| Formula | Symmetry | Theory | Remark | Result |
|---|---|---|---|---|
| La₈CuAl₂ | C2/m, monoclinic | DFT (r2SCAN) | - | elastic modulus c44 24.6 GPa; elastic modulus c55 9.5 GPa; elastic modulus c66 20.3 GPa; elastic modulus c15 -3.3 GPa; elastic modulus c25 2.3 GPa; elastic modulus c35 -6.6 GPa |
| Sc₃S₄ | C2/m, monoclinic | DFT (r2SCAN) | - | elastic modulus c11 115 GPa; elastic modulus c12 44.3 GPa; elastic modulus c13 58.2 GPa; elastic modulus c22 148 GPa; elastic modulus c23 45.6 GPa; elastic modulus c33 135 GPa |
| Ta₂Se₃ | C2/m, monoclinic | DFT (r2SCAN) | - | elastic modulus c44 70.2 GPa; elastic modulus c55 39.1 GPa; elastic modulus c66 53.4 GPa; elastic modulus c15 -22.4 GPa; elastic modulus c25 -25.1 GPa; elastic modulus c35 -36.9 GPa |
| Zr₃C₂N | I4/mmm, tetragonal | DFT (r2SCAN) | - | elastic modulus c11 482 GPa; elastic modulus c12 133 GPa; elastic modulus c13 112 GPa; elastic modulus c33 509 GPa; elastic modulus c44 176 GPa; elastic modulus c66 197 GPa |
| YScIrO₆ | P-31c, trigonal | DFT (r2SCAN) | - | elastic modulus c11 272 GPa; elastic modulus c12 132 GPa; elastic modulus c13 114 GPa; elastic modulus c33 170 GPa; elastic modulus c44 82.1 GPa; elastic modulus c15 13.8 GPa |
| Sc₂Rh₄GaGe | P4/mmm, tetragonal | DFT (r2SCAN) | elastically unstable | elastic modulus c11 279 GPa; elastic modulus c12 108 GPa; elastic modulus c13 157 GPa; elastic modulus c33 244 GPa; elastic modulus c44 81.4 GPa; elastic modulus c66 -20.6 GPa |
| Mn₂Si₄O₁₁ | P-1, triclinic | r²SCAN+U | - | elastic modulus c11 208 GPa; elastic modulus c12 56.1 GPa; elastic modulus c13 44.4 GPa; elastic modulus c22 138 GPa; elastic modulus c23 37.7 GPa; elastic modulus c33 214 GPa |
| Y₁₀NiAl₃ | P6₃/mmc, hexagonal | DFT (r2SCAN) | - | elastic modulus c11 88.2 GPa; elastic modulus c12 31.2 GPa; elastic modulus c13 37.0 GPa; elastic modulus c33 104 GPa; elastic modulus c44 29.7 GPa |
| Y₂Mg₃Pd₂ | C2/m, monoclinic | DFT (r2SCAN) | - | elastic modulus c46 2.7 GPa |
| Ba₂Cu₂S₃ | C2/m, monoclinic | r²SCAN+rVV10 | - | elastic modulus c11 66.6 GPa; elastic modulus c12 37.2 GPa; elastic modulus c13 35.5 GPa; elastic modulus c22 123 GPa; elastic modulus c23 24.9 GPa; elastic modulus c33 79.4 GPa |
| A15 Zr₃Au | Pm-3n, cubic | DFT (r2SCAN) | - | elastic modulus c11 232 GPa; elastic modulus c12 70.7 GPa; elastic modulus c44 43.2 GPa |
| NbV₃W | C2/m, monoclinic | DFT (r2SCAN) | - | elastic modulus c44 48.5 GPa; elastic modulus c55 68.4 GPa; elastic modulus c66 42.3 GPa; elastic modulus c15 9.5 GPa; elastic modulus c25 -19.0 GPa; elastic modulus c35 10.5 GPa |